DFT results

According to DFT-PBEsol, LaZrAgN [Cmcm] (+2% biaxial strain in the (100) plane, other dimensions held) has a N(E) within ~0.2 eV of E_F of 0.656 states/eV per atom, a strain-induced change in total energy of 11.40 meV atom⁻¹ and a mean in-plane normal stress in the tension-positive convention of 4.751 GPa.

At the DFT-PBEsol level, LaLu5Ru4Ni2 [I4/mmm] shows a N(E) within ~0.4 eV of E_F of 0.502 states/eV per atom.

At the DFT-r2SCAN level, MgMo5S8 [F-43m] shows a volume per atom of 18.5 Å^3/atom.

According to PET-OMAD-S (machine-learned potential), La4As2SbBi [P2/m] has a ΔE_f of -1.17 eV atom⁻¹.

At the DFT-PBEsol level, Cs2NaMnH6 [P-3m1] (spins 120° spiral) (remark: doubtful: the gap is so narrow that the bands may be crossed or inverted) shows a theoretical bandgap of 0.09 eV.

At the MACE-MPA-0 (machine-learned potential) level, Sc4PAsBi2 [P2/m] (-2% biaxial strain in the (010) plane) shows a strain-induced change in total energy of 8.187 meV atom⁻¹ and a mean in-plane normal stress in the tension-positive convention of -2.942 GPa.

According to DFT-r2SCAN, PbHg3SSe3 [P3m1] (-4.5% biaxial strain in the (0001) plane, other dimensions held) has a theoretical bandgap of 0.29 eV.

At the DFT-PBEsol level, NaHoO2 [R-3m] shows an incompressibility of 87 GPa.